Computed values

r2SCAN run on Pt2Al3 intermetallic (space group P-3m1), interstitial Al, most stable open-site configuration found, dumbbells excluded finished: relaxation volume in a 135-site supercell = 5.6 Å3, net atomic charge of interstitial Al from Bader analysis = 1.79 e
PBEsol run on hcp Ru (space group P63/mmc), Ru migration by the vacancy mechanism, path: a nearest-neighbour hop in the basal plane (remark: this method missed its lab check) finished: lowest eigenvalue of the saddle-point elastic dipole tensor relative to the orientation-averaged ground state (positive for lattice expansion) = 0.7 eV, ΔP_2 (ΔP_1 ≤ ΔP_2 ≤ ΔP_3), principal values of the saddle-point elastic dipole minus the orientation-averaged ground-state dipole, positive = expansive = 6.9 eV, maximum eigenvalue of the elastic dipole difference P_saddle − ⟨P_gs⟩, with ⟨ ⟩ the average over orientations (positive = expansive) = 10.4 eV
RPBE//r²SCAN+rVV10 run on rearranged form of amorphous Al2O3 with F, after adsorbing 1.8 HF per nm², removal of one surface atom as AlF3(g), 1.11 nm² cell (remark: not checked against measurements; a rebuilt layer, which a real surface needn't reach; an upper bound; one patch of a glass that a learned potential made) finished: lowest-energy removal cost among the sites examined, any ligands taken off the surface = 1.97 eV
r2SCAN run on a-In-Ga-O (cation ratio In:Ga = 1:1), O atom (neighbours Ga at 1.95 Å (which has 5 O), Ga at 1.96 Å (5 O), In at 2.11 Å (5 O); H at 2.26 Å; 2.26 Å from the defect) at interstitial H (charge 0; as H on metal; nearest metals In at 1.9 Å, Ga at 2.3 Å, In at 2.5 Å, Ga at 2.9 Å and In at 3.1 Å) (remark: a learned potential made the glass; the structure isn't a minimum in HSE06; this form is never the stable one in HSE06) finished: ¹⁷O isotropic hfcc = -53.0 MHz, principal ¹⁷O HFCC (smallest in magnitude) = -18.0 MHz, ¹⁷O hyperfine tensor eigenvalue of second-largest magnitude = -19.0 MHz, ¹⁷O hyperfine coupling A_zz (largest-magnitude principal value) = -121 MHz
r²SCAN+rVV10 run on W(CO)6(ads) on TiN(111) with oxygen termination (1 ML, next nitrogen sites) and an H:O ratio of 1:3 in the terminating layer, H being bound to O, molecularly adsorbed at 1.08 per nm² (remark: an idealized termination) finished: shortest hydrogen bond donated by surface O-H groups, H···O distance = 1.95 Å
optB88-vdW//r²SCAN+rVV10 run on Cu2O(100) with 5.6 bridging OH/nm² (model of native copper oxide), tricarbonyl(trimethylenemethane)ruthenium adsorbed on a full inhibitor layer of butylphosphonic acid (bound by BuPO3H2 + OH* → PC4H10O3* + H2O; 5.6 per nm²), less one molecule per cell,, 1.43 nm² supercell (remark: not checked against measurements; the reference layer relaxed to a lower form) finished: adsorption energy for molecular (undissociated) adsorption, negative if favorable = -0.83 eV
r2SCAN run on tungsten carbide WC (space group P-6m2), unsupported (0001) film with a thickness of 0.43 nm, made, 3 atomic planes, top and bottom surfaces terminated by tungsten (remark: this method missed its lab check on elements' work functions) finished: electron work function = 4.99 eV
PBEsol on HSE06 geometries run on diamond cubic Si (space group Fd-3m), Ge on Si's site next to interstitial Si, charge -1, spin 1/2, about Cs symmetry (remark: probably depends on the cell's size; sensitive to the k-mesh) finished: total net spin on germanium atoms = 0.09 electrons, total net spin on silicon atoms = 0.91 electrons
r2SCAN run on diamond-cubic Ge (space group Fd-3m), pair made of In on a lattice site and an interstitial H atom, at the measured lattice, charge 0, Cs symmetry, local vibrational mode: the 3rd highest of 3, a bend or wag of H across its bonds to Ge and In (remark: the cell may be too small) finished: harmonic wavenumber ν̃ = 348 cm-1, harmonic mode frequency ω (64-site supercell, Brillouin zone sampled at one point) = 368 cm-1
ωB97M-V//ωB97X-D3(BJ) run on gaseous Se(SiH3)⁺, triplet, cation of: (silyl)selenium (remark: the singlet is spin-contaminated, so the true gap is probably about twice this) finished: relative electronic energy of the singlet (triplet = 0) = 0.40 eV
LAK on r²SCAN geometries run on In-Ga-Zn oxide (amorphous, 1:1:4 metal atomic ratio), Zn atom (neighbours O at 1.90, 1.92 and 1.94 Å; nearest metal Zn at 2.91 Å; 2.16 Å from the defect) at an O vacancy (charge +1; the missing O was bonded to 1 In, 1 Ga and 1 Zn; nearest metals In at 1.9 Å, Zn at 2.2 Å, Ga at 2.8 Å, Zn at 3.1 Å and Zn at 3.3 Å) (remark: a learned potential made the glass; it may ionize in a larger cell; this form is never the stable one in HSE06) finished: s-projected atomic spin population (PAW sphere) = 0.006 electrons, spin-up minus spin-down p occupancy of the atom's PAW sphere = 0.004 electrons, d component of the site-projected spin magnetisation (PAW sphere) = 0.007 electrons
ωB97M-V//ωB97X-D3(BJ) run on electron-induced dipolar dissociation of gaseous Si(SH)4 into Si(SH)3⁺ and SH⁻ (remark: not checked against measurements) finished: thermodynamic threshold energy at 0 K = 8.07 eV
HISS run on O interstitial near the amorphous SiO2/amorphous InGaZnO4 interface, 3.2 Å into the amorphous InGaZnO4 from interface 2, bonded to 2 In + 1 O at charge +1, bonded to 3 In + 1 Zn at charge -2 (remark: one site in one model; one charge is only metastable; the glass itself may hold the carrier; includes a wider rearrangement of the stack; the same calculation in HSE06 missed its lab check) finished: 0/-1 CTL referenced to the VBM of amorphous InGaZnO4 = 3.73 eV
transition-state theory on r²SCAN+rVV10 (no better than guessing on published processes) run on bare Ru(0001) versus amorphous Si3N4 with 4.3 NH2 and 4.3 NH per nm², initial uptake of bis(2,4-dimethylpentadienyl)ruthenium after the inhibitor (dimethylamino)trimethylsilane (100 Pa; a full layer wherever it stays), precursor at 10 Pa (remark: this method missed its lab check on sticking probabilities; first steps on ideal surfaces, not a film's selectivity; one patch of a glass that a learned potential made; the slab has a lower form; this approach missed its lab check on selectivity; uptake on Ru(0001) may be too high) finished: log10 of the Ru(0001)/Si3N4 uptake rate ratio at 150 °C = 3.5, log10 of the Ru(0001)/Si3N4 uptake rate ratio at 250 °C = 1.2, log10 of the Ru(0001)/Si3N4 uptake rate ratio at 350 °C = -0.1
ωB97M(2) with measured sublimation enthalpies and rev-vdW-DF2's formation energy of the solid run on reaction 3 MoH2Cp2(g) + 1/2 Si2H6(g) → Mo3Si(s) + 6 CpH(g) + 3/2 H2(g) (remark: the same calculation in ωB97M-V missed its lab check) finished: reaction enthalpy at 298 K = -0.70 eV
PBE0-D3(BJ)/SMD//B3LYP-D4 with no outer waters run on aqueous conversion of [VF5(H2O)]²⁻ (octahedral, triplet) to [VF5]²⁻ (trigonal bipyramidal, triplet), liquid water as the balancing species (remark: not checked against measurements) finished: standard Gibbs free energy change at 25 °C = 5.7 kJ mol⁻¹
RPBE//rev-vdW-DF2 run on the reaction MoOI3* → MoOI2* + I* on Si-terminated hexagonal MoSi2(10-11) (remark: the surface itself rearranges) finished: intrinsic activation energy of the surface step, from the adsorbed reactant = 0.00 eV
r²SCAN+rVV10//rev-vdW-DF2 run on SiCl3CH2CHCH2 dissociation into CH2CHCH2 and SiCl3 on the Si-terminated (011) surface of PtSi (lattice axes b < a < c) (remark: the same calculation in rev-vdW-DF2 missed its lab check; a lower path, on which other bonds change too, may exist) finished: intrinsic activation energy of the surface step, from the adsorbed reactant = 1.69 eV, apparent activation barrier, referenced to the gas-phase reactant = -0.44 eV
LDA run on Si-doped polar orthorhombic Hf0.5Zr0.5O2 (Pca2₁) with Si on 6.25% of cation sites, (111) film, equibiaxial strain 0%, one SQS realization, cell contents Hf15Zr15Si2O64 (remark: not checked against measurements) finished: direction-averaged clamped-strain static permittivity = 24.7, static relative permittivity ε_r along the film normal at constant strain = 25.7, orientationally averaged ε_∞ = 5.21, low-frequency dielectric constant along [100], the long axis, at constant strain = 18.9, ε_22(0), electronic plus ionic, at fixed strain = 27.4, static relative permittivity ε_r along the polar c-axis at constant strain = 27.8
HSE06 on r²SCAN geometries run on SiC (space group F-43m), interstitial H at the extrinsic stacking fault on (111), charge +1 (remark: not checked against measurements) finished: energy of segregation from the guest's lower-energy side of the polar fault to its preferred site within or next to the fault (negative when bound) = 0.040 eV
r²SCAN-D4//ωB97X-D3(BJ) run on gas-phase dissociation CoCp(N2) → Co(N2) + Cp (remark: not checked against measurements; a ground state's spin is unsure) finished: energy required to break the bond at T = 0 K = 3.81 eV
r2SCAN run on interstitial Mo in amorphous TaB2, starting positions at the largest voids, after relaxation, mean over sites (remark: a learned potential made the glass) finished: Bader effective charge of Mo at its stable site, positive for electron loss = 0.56 e, Bader atomic volume of Mo in the relaxed resting position = 13.0 Å3, μ(Mo) at the equilibrium site = 0.0 μ_B, equilibrium distance between Mo and the closest atom = 2.14 Å
detailed balance with unit sticking on optB88-vdW//rev-vdW-DF2 run on C6H6 adsorbed on Co(0001) (remark: the same calculation in rev-vdW-DF2 missed its lab check on binding energies) finished: log10 of the desorption rate constant in s⁻¹ at 200 °C = 1.1, log10 of the desorption rate constant in s⁻¹ at 300 °C = 3.7, log10 of the desorption rate constant in s⁻¹ at 400 °C = 5.5
r2SCAN run on N on O's site in amorphous InGaZnO4 of low density (5.53 g/cm³), charge 0, with N bonded to Zn at 2.02 Å, In at 2.15 Å, In at 2.17 Å, Zn at 2.21 Å (remark: a learned potential made the glass) finished: net Bader charge of that nitrogen atom = -1.16 e